Simulation summary

| Crystal | Space group | Case | Theory | Remark | Result |
|---|---|---|---|---|---|
| cubic NiAl | Pm3̄m, #221 | relaxed [100] tensile loading at a fixed hydrostatic pressure of 4 GPa, with the pressurized crystal as the stress and strain reference | PBEsol | past the first instability in r2SCAN | σ_true (tension, ε = 55%) 46.1 GPa; σ_true (tension, ε = 57.5%) 46.7 GPa; σ_true (tension, ε = 60%) 46.9 GPa; σ_true (tension, ε = 62.5%) 46.8 GPa; σ_true (tension, ε = 65%) 46.5 GPa; σ_true (tension, ε = 67.5%) 45.8 GPa |
| AlN | P6₃mc, #186 | ordered Y-for-Al substitution (1 per 8 Al sites), B4 parent lattice, cell formula Al₇YN₈, cell symmetry P3m1, total charge 0, tensile axis [0001], uniaxial stress conditions | PBEsol | - | σ_true (tension, ε = 13%) 29.4 GPa; σ_true (tension, ε = 13.4%) 29.6 GPa; σ_true (tension, ε = 13.8%) 29.7 GPa; σ_true (tension, ε = 14.1%) 29.8 GPa |
| cubic GaAs | F4̄3m, #216 | tensile axis ∥ [111], all other σij = 0 | PBEsol | - | σ_true (tension, ε = 15%) 12.8 GPa; σ_true (tension, ε = 16%) 12.9 GPa; σ_true (tension, ε = 17.5%) 12.7 GPa; σ_true (tension, ε = 20%) 11.7 GPa |
| ZrO2 | P42/nmc | tetragonal structure, in tension along [001], other stresses relaxed | PBEsol | past the first instability in r2SCAN | σ_true (tension, ε = 16%) 18.3 GPa; σ_true (tension, ε = 17.5%) 18.3 GPa; σ_true (tension, ε = 20%) 18.0 GPa; σ_true (tension, ε = 22.5%) 17.2 GPa |